compound; system; functional; remark; result
amorphous SiO2 with 1.4 free OH per nm²; "etch step (*O)2SiF2 + HF(g) → (*O)SiF3 + *OH (HF breaking the Si-O back bond, with a neighbouring group of the surface as the proton's relay; once the site has reacted with 1 HF), at the Si that starts bonded to F at 1.58, F at 1.58, O at 1.59 and O at 1.60 Å, whose 1.60 Å bond breaks, 1.45 nm² cell"; rev-vdW-DF2//r2SCAN+rVV10; "not checked against measurements; one patch of a glass that a learned potential made; one site of one small amorphous model; the surface is metastable, as it has a lower form"; adsorption energy before reaction (negative if bound) -0.40 eV
H-terminated Si(100)-(2×1), one H per dimer atom; "etch step (*Si)2SiF2 + HF(g) → (*Si)SiF3 + *SiH (HF breaking the Si-Si back bond; once the site has reacted with 1 HF), 1.18 nm² cell"; ωB97M-V//r2SCAN+rVV10; not checked against measurements; "adsorption energy before reaction (negative if bound) -0.28 eV; reaction energy (from the separated reactants to the product) -1.32 eV"